harmonic transition-state theory on optB88-vdW//rev-vdW-DF2 run on loss of one H atom from adsorbed CHCH2CHC to the Ir(211) surface, leaving CCH2CHC* and H* (remark: the same calculation in rev-vdW-DF2 missed its lab check on barriers) finished: log₁₀ of the forward rate constant k_f (s⁻¹) at 200 °C = 10.1, log₁₀ of the forward rate constant k_f (s⁻¹) at 300 °C = 10.6, log₁₀ of the forward rate constant k_f (s⁻¹) at 400 °C = 11.0, log10 k_b (s⁻¹ per site, unit coverages) at 300 °C = 4.7
harmonic transition-state theory on rev-vdW-DF2 run on loss of a C atom from CHC* to the Mo(321) surface, leaving CH* + C* (remark: this method missed its lab check on barriers) finished: log₁₀ of the forward rate constant k_f (s⁻¹) at 200 °C = -0.5, log₁₀ of the forward rate constant k_f (s⁻¹) at 300 °C = 1.9, log₁₀ of the forward rate constant k_f (s⁻¹) at 400 °C = 3.6, log10 k_b (s⁻¹ per site, unit coverages) at 300 °C = 3.5
harmonic transition-state theory on rev-vdW-DF2 run on reaction Ir(CH3C(O)CHC(CH2)O)* → Ir* + CH3C(O)CHC(CH2)O* on Si-terminated IrSi(011) (axes b < a < c) (remark: this method missed its lab check on barriers; the surface itself rearranges; the barrier may be too low, as DFT didn't follow the whole path; DFT didn't follow the whole path) finished: log₁₀ of the forward rate constant k_f (s⁻¹) at 200 °C = 1.8, log₁₀ of the forward rate constant k_f (s⁻¹) at 300 °C = 3.8, log₁₀ of the forward rate constant k_f (s⁻¹) at 400 °C = 5.1, log10 k_b (s⁻¹ per site, unit coverages) at 300 °C = 3.4
harmonic transition-state theory on rev-vdW-DF2 run on the reaction SiF3CH3* → CH3* + SiF3* on Si-terminated NbSi2(10-12) (remark: this method missed its lab check on barriers; the surface itself rearranges; a much lower path may exist; DFT didn't follow the whole path) finished: log₁₀ of the forward rate constant k_f (s⁻¹) at 200 °C = -0.8, log₁₀ of the forward rate constant k_f (s⁻¹) at 300 °C = 1.2, log₁₀ of the forward rate constant k_f (s⁻¹) at 400 °C = 2.7, log10 k_b (s⁻¹ per site, unit coverages) at 300 °C = -0.9, log10 γ at 300 °C, γ = reaction probability per gas-surface collision = -11.8
harmonic transition-state theory on RPBE//rev-vdW-DF2 run on loss of one H atom from adsorbed CH3CH2O to the W(110) surface, leaving CH3CHO* and H* finished: log₁₀ of the forward rate constant k_f (s⁻¹) at 200 °C = 4.6, log₁₀ of the forward rate constant k_f (s⁻¹) at 300 °C = 6.0, log₁₀ of the forward rate constant k_f (s⁻¹) at 400 °C = 7.0, log10 k_b (s⁻¹ per site, unit coverages) at 300 °C = 3.2
harmonic transition-state theory on rev-vdW-DF2 run on *SiFI → *SiF + *I on t-WSi2(112) (tetragonal phase, Si-terminated) (remark: this method missed its lab check on barriers; the saddle is mainly another motion than the bond's breaking) finished: log₁₀ of the forward rate constant k_f (s⁻¹) at 200 °C = 11.8, log₁₀ of the forward rate constant k_f (s⁻¹) at 300 °C = 11.8, log₁₀ of the forward rate constant k_f (s⁻¹) at 400 °C = 11.9
harmonic transition-state theory on optB88-vdW//rev-vdW-DF2 run on surface reaction Al(CH3)_ad → Al_ad + CH3_ad on Ru(0001) (remark: the same calculation in rev-vdW-DF2 missed its lab check on barriers) finished: log₁₀ of the forward rate constant k_f (s⁻¹) at 200 °C = 2.7, log₁₀ of the forward rate constant k_f (s⁻¹) at 300 °C = 4.2, log₁₀ of the forward rate constant k_f (s⁻¹) at 400 °C = 5.3, log10 k_b (s⁻¹ per site, unit coverages) at 300 °C = 8.2
harmonic transition-state theory on optB88-vdW//rev-vdW-DF2 run on the reaction CH2N* → CH2* + N* on Al/Rh-terminated RhAl(110) (remark: the same calculation in rev-vdW-DF2 missed its lab check on barriers) finished: log₁₀ of the forward rate constant k_f (s⁻¹) at 200 °C = -8.5, log₁₀ of the forward rate constant k_f (s⁻¹) at 300 °C = -4.6, log₁₀ of the forward rate constant k_f (s⁻¹) at 400 °C = -1.9, log10 k_b (s⁻¹ per site, unit coverages) at 300 °C = 2.7
harmonic transition-state theory on r2SCAN+rVV10//rev-vdW-DF2 run on the reaction Rh(CO)* → Rh* + CO* on Rh(111) precovered with 9.9 AlCl per nm², 1.01 nm² cell (remark: the same calculation in rev-vdW-DF2 missed its lab check on clean surfaces' barriers; the surface itself rearranges; the layer rearranges into a higher form than its reference, and a lower one may exist; the slab's lower magnetic state isn't used) finished: log₁₀ of the forward rate constant k_f (s⁻¹) at 200 °C = 2.2, log₁₀ of the forward rate constant k_f (s⁻¹) at 300 °C = 4.4, log₁₀ of the forward rate constant k_f (s⁻¹) at 400 °C = 5.9
harmonic transition-state theory on rev-vdW-DF2 run on reaction Al(CH3)3* → Al(CH3)2* + CH3* on Al/Ni-terminated NiAl(110) precovered with 8.5 CO per nm², in-plane cell area 0.94 nm² (remark: this method missed its lab check on clean surfaces' barriers; it may split as it lands; the barrier may be far too high, as the top wasn't joined to the reactant; no saddle, as the path falls straight to the products) finished: log₁₀ of the forward rate constant k_f (s⁻¹) at 200 °C = 6.7, log₁₀ of the forward rate constant k_f (s⁻¹) at 300 °C = 7.3, log₁₀ of the forward rate constant k_f (s⁻¹) at 400 °C = 7.7
harmonic transition-state theory on optB88-vdW//rev-vdW-DF2 run on the reaction Al(C2H5)I2* → AlI2* + C2H5* on Al-terminated θ-CuAl2(001) (remark: the same calculation in rev-vdW-DF2 missed its lab check on barriers) finished: log₁₀ of the forward rate constant k_f (s⁻¹) at 200 °C = 3.8, log₁₀ of the forward rate constant k_f (s⁻¹) at 300 °C = 5.2, log₁₀ of the forward rate constant k_f (s⁻¹) at 400 °C = 6.2, log10 k_b (s⁻¹ per site, unit coverages) at 300 °C = 5.6, log10 γ at 300 °C, γ = reaction probability per gas-surface collision = 0.0
harmonic transition-state theory on optB88-vdW//rev-vdW-DF2 run on reaction Mo(CH3NCH2)* → Mo* + CH3NCH2* on Si-terminated tetragonal MoSi2(112) (remark: the same calculation in rev-vdW-DF2 missed its lab check on barriers; no saddle was found on the path) finished: log₁₀ of the forward rate constant k_f (s⁻¹) at 200 °C = -0.4, log₁₀ of the forward rate constant k_f (s⁻¹) at 300 °C = 2.3, log₁₀ of the forward rate constant k_f (s⁻¹) at 400 °C = 4.2, log10 k_b (s⁻¹ per site, unit coverages) at 300 °C = 9.0
harmonic transition-state theory on RPBE//rev-vdW-DF2 run on the reaction Ta((CH3)3CN)(N(CH3)2)3* → Ta((CH3)3CN)(N(CH3)2)2* + N(CH3)2* on N-terminated ε-TaN(10-11) finished: log₁₀ of the forward rate constant k_f (s⁻¹) at 200 °C = 13.0, log₁₀ of the forward rate constant k_f (s⁻¹) at 300 °C = 13.1, log₁₀ of the forward rate constant k_f (s⁻¹) at 400 °C = 13.1, log10 k_b (s⁻¹ per site, unit coverages) at 300 °C = -5.3, log10 γ at 300 °C, γ = reaction probability per gas-surface collision = -1.5
harmonic transition-state theory on r2SCAN+rVV10//rev-vdW-DF2 run on surface reaction CHCC_ads → CH_ads + C2_ads over Cu(111) (remark: the same calculation in rev-vdW-DF2 missed its lab check on barriers) finished: log₁₀ of the forward rate constant k_f (s⁻¹) at 200 °C = -5.2, log₁₀ of the forward rate constant k_f (s⁻¹) at 300 °C = -2.0, log₁₀ of the forward rate constant k_f (s⁻¹) at 400 °C = 0.2, log10 k_b (s⁻¹ per site, unit coverages) at 300 °C = 6.1
harmonic transition-state theory on rev-vdW-DF2 run on reaction Al(CH3CH(CH2)CH3)(CH2CHCH2)* → Al(CH3CH(CH2)CH3)* + CH2CHCH2* on Al/Co-terminated CoAl(110) (remark: this method missed its lab check on barriers) finished: log₁₀ of the forward rate constant k_f (s⁻¹) at 200 °C = 11.1, log₁₀ of the forward rate constant k_f (s⁻¹) at 300 °C = 11.5, log₁₀ of the forward rate constant k_f (s⁻¹) at 400 °C = 11.7, log10 k_b (s⁻¹ per site, unit coverages) at 300 °C = 8.9
harmonic transition-state theory on optB88-vdW//rev-vdW-DF2 run on loss of one H atom from adsorbed CHNH to the surface, forming HCN* and H*, on Si-terminated CoSi2(111) (remark: the same calculation in rev-vdW-DF2 missed its lab check on barriers) finished: log₁₀ of the forward rate constant k_f (s⁻¹) at 200 °C = 0.1, log₁₀ of the forward rate constant k_f (s⁻¹) at 300 °C = 2.4, log₁₀ of the forward rate constant k_f (s⁻¹) at 400 °C = 4.0, log10 k_b (s⁻¹ per site, unit coverages) at 300 °C = 3.0
harmonic transition-state theory on optB88-vdW//rev-vdW-DF2 run on dissociation of Al(N(CH3)2)3Br* into Al(N(CH3)2)3* and Br* on Al-terminated γ-TiAl(110) (remark: the same calculation in rev-vdW-DF2 missed its lab check on barriers) finished: log₁₀ of the forward rate constant k_f (s⁻¹) at 200 °C = 4.2, log₁₀ of the forward rate constant k_f (s⁻¹) at 300 °C = 5.9, log₁₀ of the forward rate constant k_f (s⁻¹) at 400 °C = 7.0, log10 k_b (s⁻¹ per site, unit coverages) at 300 °C = 4.8
harmonic transition-state theory on rev-vdW-DF2 run on SiHOCH(CH2N(CH3)2)(CH3)* → SiOCH(CH2N(CH3)2)(CH3)* + H* on the Ni/Si-terminated NiSi(111) surface (remark: this method missed its lab check on barriers; the surface itself rearranges; the saddle has no imaginary mode on a rigid slab) finished: log₁₀ of the forward rate constant k_f (s⁻¹) at 200 °C = 10.8, log₁₀ of the forward rate constant k_f (s⁻¹) at 300 °C = 11.1, log₁₀ of the forward rate constant k_f (s⁻¹) at 400 °C = 11.4
harmonic transition-state theory on r2SCAN+rVV10//rev-vdW-DF2 run on cyclo[CH2CH2CHCHCH]* dissociation to CpH* and H* over Hf/N-terminated HfN(100) (remark: the same calculation in rev-vdW-DF2 missed its lab check on barriers; the program warned about an electronic state) finished: log₁₀ of the forward rate constant k_f (s⁻¹) at 200 °C = 1.6, log₁₀ of the forward rate constant k_f (s⁻¹) at 300 °C = 3.7, log₁₀ of the forward rate constant k_f (s⁻¹) at 400 °C = 5.2, log10 k_b (s⁻¹ per site, unit coverages) at 300 °C = 0.1
harmonic transition-state theory on RPBE//rev-vdW-DF2 run on the reaction HiPr-amd* → iPr-amd* + H* on Co(0001), HiPr-amd: N,N'-diisopropylacetamidine, iPr-amd: N,N'-diisopropylacetamidinate (remark: the reactant is unbound in this method, so this means little) finished: log₁₀ of the forward rate constant k_f (s⁻¹) at 200 °C = 8.5, log₁₀ of the forward rate constant k_f (s⁻¹) at 300 °C = 9.4, log₁₀ of the forward rate constant k_f (s⁻¹) at 400 °C = 10.1
harmonic transition-state theory on r2SCAN+rVV10//rev-vdW-DF2 run on Cl loss from adsorbed cyclo[CH(SiCl3)CHCHCHCH] to give adsorbed cyclo[CH(SiCl2)CHCHCHCH] and adsorbed Cl on Sc/Si-terminated ScSi(010) (axes ordered c < a < b) (remark: the same calculation in rev-vdW-DF2 missed its lab check on barriers) finished: log₁₀ of the forward rate constant k_f (s⁻¹) at 200 °C = 9.5, log₁₀ of the forward rate constant k_f (s⁻¹) at 300 °C = 10.0, log₁₀ of the forward rate constant k_f (s⁻¹) at 400 °C = 10.3, log10 γ at 300 °C, γ = reaction probability per gas-surface collision = 0.0
harmonic transition-state theory on RPBE//rev-vdW-DF2 run on Mo(NH)I3* dissociation to Mo(NH)I2* and I* on the Mo/N termination of β-Mo2N(001) (remark: the program warned about an electronic state) finished: log₁₀ of the forward rate constant k_f (s⁻¹) at 200 °C = 12.0, log₁₀ of the forward rate constant k_f (s⁻¹) at 300 °C = 12.1, log₁₀ of the forward rate constant k_f (s⁻¹) at 400 °C = 12.1, log10 k_b (s⁻¹ per site, unit coverages) at 300 °C = 7.3
harmonic transition-state theory on r2SCAN+rVV10//rev-vdW-DF2 run on CH3C(CH)CH(ads) → CH3CCH(ads) + CH(ads) on mixed-terminated (Al/Ir) IrAl(110) (remark: the same calculation in rev-vdW-DF2 missed its lab check on barriers) finished: log₁₀ of the forward rate constant k_f (s⁻¹) at 200 °C = -0.2, log₁₀ of the forward rate constant k_f (s⁻¹) at 300 °C = 2.0, log₁₀ of the forward rate constant k_f (s⁻¹) at 400 °C = 3.5, log10 k_b (s⁻¹ per site, unit coverages) at 300 °C = 0.7
harmonic transition-state theory on optB88-vdW//rev-vdW-DF2 run on reaction CoCl2* + Si* → CoCl* + SiCl* on Co/Si-terminated CoSi(100) (remark: the same calculation in rev-vdW-DF2 missed its lab check on barriers; the saddle is only one stage's, and another may be higher; the barrier may be too low, as DFT didn't follow the whole path; DFT didn't follow the whole path) finished: log10 k_fwd (s⁻¹ per site, unit coverages) at 200 °C = 9.1, log10 k_fwd (s⁻¹ per site, unit coverages) at 300 °C = 9.9, log10 k_fwd (s⁻¹ per site, unit coverages) at 400 °C = 10.5